Computed values

crystal, symmetry, theory, result
Y4PtGe8, Pmm2, DFT-r2SCAN, mean net atomic charge of Y from Bader analysis 1.68 e; mean net atomic charge of Pt from Bader analysis -1.41 e; mean net atomic charge of Ge from Bader analysis -0.66 e
C36H42Cr, "C2, monoclinic", r²SCAN+rVV10, mean net atomic charge of Cr from Bader analysis 1.28 e; mean net atomic charge of C from Bader analysis -0.06 e; mean net atomic charge of H from Bader analysis 0.02 e
NaPaCl5, "C2/c, monoclinic", r²SCAN+rVV10 shifted to the HSE06 gap, zero-frequency electronic refractive index 1.66; high-frequency dielectric constant 2.74; real refractive index (589 nm) 1.68; long-wavelength Δn 0.055; refractive-index anisotropy at 589 nm 0.059; Abbe no. 43
C3H10I3NO3Pb, "C2, monoclinic", r²SCAN shifted to the HSE06 gap with spin–orbit coupling, theoretical blueshift of the absorption onset from the bandgap 0.06 eV; direct absorption onset at α = 10 μm⁻¹ 2.36 eV; direct absorption coefficient at 589 nm 0.00 per μm; η_max of an ideal 0.5 μm thick solar cell (direct transitions only) 15.6 %
CaAgIn2, "Cmcm, orthorhombic", DFT-r2SCAN, mean net atomic charge of Ca from Bader analysis 1.38 e; mean net atomic charge of Ag from Bader analysis -0.82 e; mean net atomic charge of In from Bader analysis -0.28 e
Ba2CaZn3Ge4, "P-4m2, tetragonal", DFT-r2SCAN, 400–700 nm absorption cross section per volume of a sphere in water in the small-particle limit 14 μm²/μm³; 700–1350 nm absorption cross section per volume of a sphere in water in the small-particle limit 6.9 μm²/μm³
CsRb2CrO4, "I-42m, tetragonal", DFT-HSE06, theoretical E_g^dir 2.57 eV
CsFeCl3·2H2O, Pcca, r²SCAN+U, theoretical E_g^dir 3.33 eV